Simulation summary

| Formula | Case | Theory | Remark | Result |
|---|---|---|---|---|
| perovskite SrTiO₃ with 1 Mg and 2 Ta both substituting for Ti per 8 formula units | 0 K clamped monodomain response, lowest-energy atomic arrangement found, zero-stress geometry in P4, axes apc ≤ bpc ≤ cpc | LDA | the same calculation in r2SCAN+rVV10 missed its lab check; the cell is polar, so this may be a frozen ferroelectric's response; omits the quantum motion that keeps real SrTiO3 non-polar | mean static relative permittivity 203; static dielectric constant along a 277; static dielectric tensor component εbb 277; static k value in the c direction 53.7 |
| monoclinic (P21/c) ZrO2 with Y on 6.25% of the cation sites, Ge on 3.12% of the cation sites and compensating vacancies on 1.56% of the O sites | stress-free, one quasi-random Zr29Y2GeO63 cell | r2SCAN | - | mean strain-clamped static permittivity, electronic plus ionic 19.7; lowest principal clamped static permittivity ε^S 16.7; intermediate principal value of the clamped static dielectric tensor 20.5; highest principal static relative permittivity at constant strain 22.0 |